DFT results

* tetragonal BaMg$_2$AgGe (space group I4mm, tetragonal), silicon-on-germanium substitution, 1 in 5: HSE06 electronic DOS in a window of about ±0.4 eV centered on the Fermi energy 0.364 states/eV per atom